We ran a collision-limit estimate on PBE0-D3(BJ) on the gas-phase reaction Sc(NMe2)3 → Sc(NMe2)2 + NMe2 (remark: not checked against measurements) and found that its log10(k∞,max/s⁻¹) at 200 °C is -18.3, its log10(k∞,max/s⁻¹) at 300 °C is -11.6 and its log10(k∞,max/s⁻¹) at 400 °C is -7.0.

When MoCl5 adsorbed on a full inhibitor layer of 1-hexyne (bound by BuCCH → C6H9* + ½ H2; 5.9 per nm²), less one molecule per cell, on bare Mo(110) surface (lateral cell area: 1.54 nm²) is calculated with rev-vdW-DF2//r²SCAN+rVV10 (remark: not checked against measurements; it binds more strongly between the inhibitors; the adsorbed precursor is ionized, so this holds only at about one per cell), the molecular adsorption energy (negative if bound) is -1.06 eV.

We ran rev-vdW-DF2//r²SCAN+rVV10 on HNMe2 adsorbed on bare monoclinic ZrO2(-111) (intact molecule, surface coverage 0.75 nm^-2) and found that its adsorption energy (negative if bound) is -1.42 eV.

We ran rev-vdW-DF2 on the TS geometry for migration of atomic oxygen into W(110) (1.8 O atoms/nm², between its most stable site on the surface and that 2.15 to 4.3 Å deep) and found that its lower transverse-mode frequency of oxygen in the rigid-lattice approximation is 592 cm-1 and its upper transverse-mode frequency of oxygen in the rigid-lattice approximation is 816 cm-1.

We ran G₀W₀@r²SCAN + r²SCAN relaxation energies on a phosphorus atom occupying a magnesium lattice site (P_Mg) in magnesium oxide MgO (remark: an unsure finite-size correction; the host's gap may be too narrow; not converged with the cell's size; not checked against measurements) and found that its transition level (3+/+) above E_v is 4.08 eV.

We ran rev-vdW-DF2 on adsorbed layer of P atoms on Si-terminated tetragonal MoSi₂(112) (simulation cell of 1.24 nm² in the surface plane) (remark: not checked against measurements; the surface itself rearranges; lies above a mixture of thinner and denser layers in rev-vdW-DF2) and found that its ΔE_f per adsorbate at 9.7 nm^-2 vs. PH₃(g) and H₂(g), mean is -0.61 eV.

When Mo on Si's site in a stack of amorphous SiO2 between Mo(110) electrodes with 1.8 more O per nm² (at interface 1, 2.4 Å from the electrode's outer plane, bonded to 4 O, 8.9×10¹³ per cm²) is calculated with LAK (remark: one site in one model; includes another atom's leaving its site; includes a wider rearrangement of the stack; only its sign was checked against measurements), the electron barrier shift (positive for an increase in effective work function) is 0.32 eV.

When an O atom (neighbours In at 2.07 Å (which has 4 O), In at 2.15 Å (6 O), In at 2.20 Å (6 O); 2.83 Å from the defect) at an O vacancy (charge 0; the missing O was bonded to 2 In and 1 Ga; nearest metals Ga at 1.6 Å, In at 2.0 Å, In at 2.2 Å, Ga at 3.0 Å and In at 3.5 Å) in amorphous InGaO_x (In/Ga = 3/1) is calculated with r²SCAN (remark: such values missed their lab check; a learned potential made the glass), the ¹⁷O NMR quadrupolar coupling parameter C_Q is 2.65 MHz and the quadrupolar asymmetry is 0.57.